Within DFT-r2SCAN, a Ga atom (bonded to 4 O; 2.98 Å from the defect) at an O vacancy holding two H (charge +2; as one H on metal and a hydroxyl; the missing O was bonded to 2 Ga and 1 Zn; nearest metals Ga at 1.8 Å, Ga at 1.9 Å, Zn at 2.5 Å, Zn at 3.9 Å and Ga at 3.9 Å) in amorphous form of InGaZnO4 (remark: not checked against measurements; a learned potential made the glass; without the cell's charged background, about 0.2 eV higher per unit of positive charge; with the core hole its sign may differ) is found to have an initial-state gallium 1s core-electron binding energy minus its mean value in the film without defects of -0.07 eV and an initial-state Ga 1s core-level binding energy shift relative to the same atom in the defect-free structure of 0.24 eV.